Within DFT-PBEsol, orthorhombic TaNbRu (#42) is found to have a volume per atom of 16.2 Å³ per atom.
AlB2-type BaGa2 (P6/mmm) was studied in MACE-MPA-0 (machine-learned potential), where its volume per atom equals 29.2 Å³ per atom.